1. amorphous SiO2 with a surface OH concentration of 4.1 × 10¹⁴ cm⁻², etch step (*O)SiF3 + H2S(g) → *OH + SiF3(SH)(g) (H2S breaking the last Si-O back bond; once the site has reacted with 2 HF), at the Si that starts bonded to F at 1.56, F at 1.57, F at 1.57 and O at 1.60 Å, whose 1.60 Å bond breaks, 1.45 nm² cell: transition-state theory on HSE06-D3(BJ)//r2SCAN+rVV10 with a ωB97M-V cluster correction (remark: r2SCAN+rVV10 missed its lab check on barriers; one patch of a glass that a learned potential made; one site of one small amorphous model; the surface is metastable, as it has a lower form) log10 of the rate of crossing the barrier in s⁻¹ (from the gas at 1 Torr, per free site, 25 °C) -19.7, log10 of the rate of crossing the barrier in s⁻¹ (from the gas at 1 Torr, per free site, 250 °C) -10.5, log10 of the rate of crossing the barrier in s⁻¹ (from the gas at 1 Torr, per free site, 600 °C) -5.4, log10 of the rate constant of crossing the barrier in s⁻¹ (from the adsorbed state, 25 °C) -16.4, log10 of the rate constant of crossing the barrier in s⁻¹ (from the adsorbed state, 250 °C) -4.5, log10 of the rate constant of crossing the barrier in s⁻¹ (from the adsorbed state, 600 °C) 1.8
2. hydrogen–vacancy complex (one H in V_O) in amorphous InGaZnO4 quenched at a rate of 3 K ps⁻¹, mean over sites, Fermi level at the conduction band minimum, against ½O2 and ½H2: HSE06 (remark: a learned potential made the glass; not checked against measurements) formation energy (charge +1) 3.13 eV
3. amorphous HfO2 surface with a starting OH density of 6.7 nm⁻², of which 1.7 nm⁻² has been replaced by chlorine, 1.20 nm² cell: r2SCAN+rVV10 (remark: a rebuilt layer, which a real surface needn't reach; one patch of a glass that a learned potential made) mean Bader charge (added Cl bonded to 1 Hf) -0.76 e, mean Cl-Hf bond length (added Cl bonded to 1 Hf) 2.548 Å